Q: What does HSE give for the Cl_{Te} defect in Sc2SeTe (space group P63/mmc, No. 194) (1 in 8)?
A: The density of states within about 0.4 eV of the Fermi level is 0.395 states/eV per atom.

Q: What does N12 give for AlGa5Sc2 (space group Pbam, No. 55)?
A: The density of states within about 0.4 eV of the Fermi level is 0.377 states/eV per atom.